DFT results

Calculations on a surface Al atom (bonded to 5 Al, and to C and Zn of the adsorbate; 0.6 Å above the adsorbate-free surface's top heavy atom) beside the adsorbed product of the step ZnEt* → Zn* + Et* (earlier: ZnEt2 dissociates at its bond to Et) on adsorbate-free Al(111) (at a coverage of 0.91/nm²) with RPBE ΔSCF on r²SCAN+rVV10 geometries (remark: its lab check passed, but had no case like this; the product may have lower forms) yield an Al 2p3/2 BE (vs. E_F, one-point calibration to experiment) of 72.54 eV and an Al 2p3/2 binding energy shift relative to the substrate peak of -0.10 eV.

Calculations on an Al atom (bonded to 2 C and Cl, and to O of the surface) of intact adsorbed AlMe2Cl on AlN(10-10), with one OH on each top Al and one H on each top N (coverage 1.08 per nm²) with r²SCAN ΔSCF on r²SCAN+rVV10 geometries (remark: its lab check passed, but had no case like this; the surface is metastable, as it has a lower form; its calibration, in a metal, may not carry over) yield an Al 2p3/2 core-level binding energy (CLBE, from the surface's pre-adsorption vacuum level, aligned to one measured peak) of 77.94 eV.

With r²SCAN ΔSCF on r²SCAN+rVV10 geometries, we obtain for a surface Al atom (bonded to 4 O; 3.0 Å below the adsorbate-free surface's top heavy atom) beside reacted Zr(NEtMe)4 (turned into C12H33N4Zr (with H from the slab, on O)) on a-Al2O3 functionalized with OH at 7.2 groups/nm² (at a coverage of 0.45/nm²) (remark: its lab check passed, but had no case like this; one small patch, and a learned potential made the glass; the surface is metastable, as it has a lower form; its calibration, in a metal, may not carry over; other products may be lower) an Al 2p3/2 core-level binding energy (CLBE, from the surface's pre-adsorption vacuum level, aligned to one measured peak) of 79.28 eV.